crystal & space group & functional & remark & ΔEf [eV per atom] \\
\hline
rhombohedral LaPtNiGa & R3m & DFT-HSE06 & - & -0.86 \\
orthorhombic HfFe₅ & Cmmm & DFT-HSE06 & - & 0.05 \\
tetragonal BaScAl & I4/mmm & DFT-r2SCAN & - & -0.20 \\
MgHfN2 & P3m1 & RPA@r2SCAN & - & -1.49 \\
triclinic Al₄TeSeS₂Br₄ & P1 & rVV10 & - & -1.14 \\
tetragonal Ni₅CuAl₄ & P4/mmm & DFT-PBEsol & - & -0.55 \\
orthorhombic Sr₂ZnBiAs & Cmc2₁ & DFT-PBEsol & - & -0.83 \\
orthorhombic ZrTa₂C₂ & Immm & DFT-HSE06 & - & -0.84 \\
Ti3NbRu4 & Pmmm & r2SCAN+SOC & - & -0.70 \\
monoclinic Hg₄Zn₂SeTe₅ & Cm & r2SCAN+D4+SOC & doubtful: it includes the strain energy of another functional's geometry & -0.32 \\
Hg2PdCu3 & P-3m1 & PET-OMat-S (machine-learned potential) & - & 0.06 \\
rhombohedral ordered Cd₀.₆Mg₀.₄S₀.₈Te₀.₂ & R3m & TM & doubtful: it includes the strain energy of another functional's geometry & -0.81 \\
monoclinic Ca₄TeSI₂ & P2/m & DFT-HSE06 & - & -1.56 \\
ScZrCoZn & P4mm & WC & doubtful: it includes the strain energy of another functional's geometry & -0.33 \\
monoclinic ordered Sn₀.₅Ge₀.₁₂₅Si₀.₃₇₅ & Cm & DFT (LDA) & - & 0.12 \\
monoclinic Sr₂PdPtH₈ & C2/m & LDA+SOC & doubtful: it includes the strain energy of another functional's geometry & -0.57 \\
monoclinic Zr₆AlGa₂N₃ & C2/m & DFT-r2SCAN & - & -1.21 \\
tetragonal W₄Cu & I4/mmm & DFT-r2SCAN & - & 0.28 \\
tetragonal RhPb₂ & I4/mcm & DFT-HSE06 & - & -0.20 \\
tetragonal Al₂SbBi & I-42d & PET-MAD-S 1.6 (machine-learned potential) & - & -0.13 \\
orthorhombic ScAlTa₂O₈ & Cmmm & DFT-HSE06 & - & -3.14 \\
tetragonal SrMgSn₂Al & I-4m2 & PBEsol+D3(BJ) & - & -0.40 \\
rhombohedral Ca₃CdRu₂Zn₆ & R3m & vdW-DF-cx & doubtful: it includes the strain energy of another functional's geometry & -0.23 \\
orthorhombic CrRh & Pmma & DFT (LDA) & - & -0.09 \\